DFT results

compound; system; theory; remark; shortest bond length between an N atom of the adsorbate and an Ti atom of the surface [Å]
SiH3(NMe2) adsorbed on TiN(111), with a full layer of O in the places of the next N; coverage 1.08 per nm², intact; vdW-DF2; "an idealized termination; a bond of the surface opens"; 2.17